Computed values

rev-vdW-DF2 run on S8TiVZr2 (P-3m1) finished: bulk modulus B = 40 GPa
HSE06 hybrid DFT run on Co3Hf2Mn (R-3m), -1% (0001) biaxial strain finished: density of states within about 0.2 eV of the Fermi energy = 0.417 states/eV per atom, spin polarization near the Fermi level = -11.05 %, max. atomic spin moment ms = 3.198 Bohr magnetons
HSE06 hybrid DFT run on AgBaLuS3 (Cmcm), -0.5% (001) biaxial strain finished: calculated band gap = 2.5 eV
DFT (PBEsol) run on CoNb2Ni3 (Cmmm) finished: density of states within about 0.2 eV of the Fermi energy = 1.100 states/eV per atom
r2SCAN meta-GGA run on OSc4Zr (C2/c) finished: density of states within about 0.4 eV of the Fermi energy = 1.058 states/eV per atom
PET-OMat-S (machine-learned potential) run on Pt2Si3 (P63/mmc), under 4 GPa finished: volume = 16 Å^3/atom
HSE06 hybrid DFT run on Co4FeTa (F-43m) finished: total magnetic moment per atom = 1.5 Bohr magnetons per atom
AM05 run on Al4CoNb2 (Cm), treated as non-magnetic (remark: doubtful: it includes the strain energy of another functional's geometry) finished: ΔE vs. the FM-initialized calculation = -44.08 meV per Co atom
N12 run on In3S2Te2 (C2/m) (remark: doubtful: it includes the strain energy of another functional's geometry) finished: formation energy = -0.3 eV per atom
r2SCAN+SOC run on SSb (P63/mmc) finished: density of states within about 0.2 eV of the Fermi energy = 0.436 states/eV per atom
PET-OMat-S+D3(BJ) (machine-learned potential) run on rhombohedral As, -2.4% (0001) biaxial strain (remark: doubtful: it relaxed to a cell whose proportions differ from the given one's by over 8%) finished: strain energy = 9.084 meV/atom, average in-plane stress (tensile positive) = -2.884 GPa
r2SCAN meta-GGA run on Sc4RhCo2Cd (R-3m) finished: volume = 18 Å^3/atom